First-principles data

Calculations on AcHCl2 (P6_3/mmc, no. 194) with rev-vdW-DF2 yield an exfoliation energy of 11.9 meV/Å².

With r2SCAN+rVV10, we obtain for ThOBr (R-3m) an exfoliation energy of 14.0 meV/Å².

Calculations on Ge2SbAsTe5 (P3m1, no. 156) with r2SCAN+D4 yield an exfoliation energy of 16.4 meV/Å².

Calculations on SnSe (P3m1, no. 156) with r2SCAN+rVV10 yield an exfoliation energy of 18.0 meV/Å².